Simulation summary

Calculations on CaAgP [P6₃/mmc] with DFT (PBEsol) yield a bulk modulus of 70 GPa.

Calculations on dmitryivanovite (calcium monoaluminate) with DFT (r2SCAN) yield a bulk modulus of 90 GPa.

With DFT (r2SCAN), we obtain for TaGe₂ (tantalum digermanide) [Pnma] a bulk modulus of 154 GPa.

Calculations on TiCuAg2 [P4/nmm] with DFT (r2SCAN) yield a bulk modulus of 116 GPa.

Calculations on Li₃RaBa₂Y₂BiO₉ [C222₁] with DFT (r2SCAN) yield a bulk modulus of 92 GPa.

Calculations on Ba₃Bi₄O₁₂ [Im-3m] with DFT (r2SCAN) yield a bulk modulus of 122 GPa.

Calculations on Ba₃MgAu₅ [P6₃/mcm] with DFT (r2SCAN) yield a bulk modulus of 39 GPa.

Calculations on ThZrO4 [C2/c] with DFT (r2SCAN) yield a bulk modulus of 167 GPa.